DFT results

| Compound | Space group | System | Method | Voronoi spin population of the atom [electrons] |
|---|---|---|---|---|
| monoclinic hafnia | P21/c | W_Hf-Lu_Hf, charge 0, spin 1/2, about C1 symmetry, nucleus: Hf with 7 O at 2.04 to 2.23 Å, 3.41 Å from the atom with the most spin | PBEsol on HSE06 geometries | 0.008 |
| 4H-SiC | P63mc | Cl on C's site next to Ga on Si's site, 4H polytype, charge -1, spin 1/2, on the hexagonal site of C and the hexagonal site of Si, about C1 symmetry, nucleus: Si with 3 C at 1.83 to 1.84 Å, 1 Cl at 2.45 Å and 3 Si at 2.63 to 2.64 Å, with the most spin | PBEsol on HSE06 geometries | 0.234 |